Simulation summary

Calculations on GaEt3 adsorbed on Si(110), with one H on each top Si atom (molecular adsorption, coverage 0.80 nm⁻²) with r2SCAN+rVV10 yield a shortest nonbonded distance from adsorbate Ga to surface H of 2.41 Å.